Simulation summary

Crystal	Space group	System	Functional	Result
monoclinic Ta2Ti2CN3	Pm	-	LDA	density of states within about 0.2 eV of the Fermi level 0.713 states/eV per atom; largest spin moment on one atom 0.000 μB
Nb2Ru2CN2	Imm2	-	r²SCAN	density of states within about 0.2 eV of the Fermi level 0.437 states/eV per atom
NiAl2	Cmcm	-	r²SCAN	density of states within about 0.2 eV of the Fermi level 0.384 states/eV per atom; Drude plasma energy (mean over directions) 5.762 eV; resistivity times mean free path, ρλ (mean over directions) 11.01 10⁻¹⁶ Ω m²
tetragonal Rb2AgF5	P4/mmm	-	PBEsol+D3(BJ)	density of states within about 0.2 eV of the Fermi level 0.659 states/eV per atom
orthorhombic SrMgAgAl2	Imm2	-	TPSS	density of states within about 0.2 eV of the Fermi level 0.507 states/eV per atom
TiNbMo6	Amm2	-	sX-LDA	density of states within about 0.2 eV of the Fermi level 0.515 states/eV per atom
rhombohedral PdAgN2	R-3m	-	r²SCAN	density of states within about 0.2 eV of the Fermi level 0.881 states/eV per atom; mean Fermi velocity 2.498 10⁵ m/s; Drude plasma energy (mean over directions) 3.759 eV; Drude plasma energy (in the basal plane) 3.824 eV; Drude plasma energy (along c) 3.623 eV; resistivity times mean free path, ρλ (mean over directions) 9.759 10⁻¹⁶ Ω m²
orthorhombic VNi2	Cmcm	-	v2-sregTM	density of states within about 0.2 eV of the Fermi level 0.728 states/eV per atom; spin polarisation near the Fermi level 9.03 %; largest spin moment on one atom 0.411 μB
trigonal ZrV2S4Se2	P-3m1	-	rVV10	density of states within about 0.2 eV of the Fermi level 0.427 states/eV per atom; spin polarisation near the Fermi level 80.64 %; largest spin moment on one atom 1.115 μB
Ag2TeS	Cmc21	-	r²SCAN	density of states within about 0.2 eV of the Fermi level 0.103 states/eV per atom; shear modulus (Hill average) 9.46 GPa; Young's modulus (Hill average) 26.42 GPa; Poisson's ratio (Hill average) 0.396; longitudinal speed of sound in a polycrystal 2.963 km/s; transverse speed of sound in a polycrystal 1.230 km/s
rhombohedral ordered Ge0.5Si3.5C	R3m	biaxial ε∥ = -1%, (0001) plane	r²SCAN	density of states within about 0.2 eV of the Fermi level 0.079 states/eV per atom; energy relative to the unstrained cell 2.421 meV/atom; mean in-plane stress, positive in tension -2.233 GPa
monoclinic Cu2ZnSnSeTe3	Cm	biaxial ε∥ = +1%, (001) plane	r²SCAN	density of states within about 0.2 eV of the Fermi level 0.055 states/eV per atom; energy relative to the unstrained cell 1.109 meV/atom; mean in-plane stress, positive in tension 0.642 GPa
tetragonal WPt2Ni	I-4m2	-	r²SCAN	density of states within about 0.2 eV of the Fermi level 0.612 states/eV per atom; mean Fermi velocity 4.191 10⁵ m/s; Drude plasma energy (mean over directions) 4.841 eV; Drude plasma energy (in the basal plane) 5.492 eV; Drude plasma energy (along c) 3.159 eV; resistivity times mean free path, ρλ (mean over directions) 10.40 10⁻¹⁶ Ω m²
tetragonal LaScPt2Zn	I-4m2	-	GGA-PBEsol	density of states within about 0.2 eV of the Fermi level 0.704 states/eV per atom; shear modulus (Hill average) 20.01 GPa; Young's modulus (Hill average) 56.66 GPa; elastic constant C11 131.1 GPa; elastic constant C12 101.0 GPa; elastic constant C13 94.47 GPa
tetragonal ZrTaFe2	P4/mmm	-	r²SCAN	density of states within about 0.2 eV of the Fermi level 0.693 states/eV per atom; mean Fermi velocity 3.924 10⁵ m/s; spin polarisation near the Fermi level 20.36 %; largest spin moment on one atom 1.439 μB
trigonal Ta2Nb2CN	P-3m1	lattice parameters set to Ta2Mo2CN values	WC	density of states within about 0.2 eV of the Fermi level 0.355 states/eV per atom